DFT results

cubic iron germanide
functional: AM05
formation energy: -0.20 eV/atom